DFT results

1. Li$_3$Mg$_2$SbTe$_2$ (space group R3m): r²SCAN formation energy -0.95 eV per atom
2. thorium cobalt phosphide (ThCoP) (space group P6$_3$/mmc): r²SCAN volume 18.0 Å³ per atom
3. Pt$_3$Sn overlayer on Re/Pt(111) (+1.2% strain, 150 °C): VASP (RPBE) d-band centre -2.64 eV, lowest exchange energy with the second layer 0.46 eV, CO adsorption energy -0.877 eV, C-O stretch of atop CO 2055 cm⁻¹, CO coverage 0.007 ML
4. Ga$_3$InAs$_2$Sb$_2$ system at a strain level of −2 percent: VASP (mBJ) log10 of the direct electron Auger coefficient Cn -27.68 cm⁶/s, log10 of the direct hole Auger coefficient Cp -26.60 cm⁶/s, height of the lowest X or L valley 0.142 eV